First-principles data

* CF2 adsorbed on bare amorphous InGaZnO4, coverage 0.86 per nm², reacted: split into CF (on Ga and O) and F (on Ga and Zn), 1 C-F bond opened: HSE06-D3//r2SCAN+rVV10 (remark: not checked against measurements; one small patch, and a learned potential made the glass; other products may be lower) reactive adsorption energy relative to the gas-phase molecule (negative = exothermic) -3.75 eV
* amorphous SiO2 surface with an OH density of 4.1 nm⁻², Mo(CO)6 adsorbed on a full inhibitor layer of CF3COOH (bound by CF3COOH + OH* → C2O2F3* + H2O; 3.4 per nm²), lateral cell area: 1.45 nm²: transition-state theory on HSE06-D3(BJ)//r2SCAN+rVV10 (remark: not checked against measurements; one patch of a glass that a learned potential made; the slab has a lower form; with estimated vibrations) Arrhenius activation energy E_a,des for desorption of the intact molecule, T = 250 °C 0.40 eV, lg(k_des/s⁻¹), molecular desorption, T = 150 °C 11.6, lg(k_des/s⁻¹), molecular desorption, T = 250 °C 12.6
* clean Si(001)-(2×1), reaction SiH2Cl2(g) → SiHCl2* + H* (dissociative adsorption) at facing atoms of two dimer rows (bare Si and bare Si), 2.36 nm² slab cell: transition-state theory on RPBE//r2SCAN+rVV10 (remark: r2SCAN+rVV10 missed its lab check on barriers; a state with two lone dangling bonds may have a lower, spin-polarized form) log10 r (r in s⁻¹ per free site), from the gas phase at 1 Torr and 400 °C -4.0, log10 r (r in s⁻¹ per free site), from the gas phase at 1 Torr and 600 °C -2.8, log10 r (r in s⁻¹ per free site), from the gas phase at 1 Torr and 800 °C -2.0, log10 r (r in s⁻¹ per free site), from the gas phase at 1 Torr and 1000 °C -1.4
* elementary step cyclo[C(CHCH2)CHCHCHCHCH]* + O* -> cyclo[C(CHCH)CHCHCHCHCH]* + OH* on the Ru(0001) surface: rev-vdW-DF2 (remark: not checked against measurements) reaction energy at infinite separation of the adsorbed species 0.51 eV
* hydroxylated m-HfO2(-111) with terminal and bridging OH coverages of 2.3 and 2.3 nm⁻², surface Hf atom (bonded to 6 O, and to N of the adsorbate; 1.5 Å below the adsorbate-free surface's top heavy atom) beside intact adsorbed SiMe3(NHSiMe3), adsorption density 0.76 nm⁻²: r2SCAN on r2SCAN+rVV10 geometries ground-state partial charge on Hf from Bader analysis 2.67 e, Bader charge of Hf with the core hole (hole charge included) 2.79 e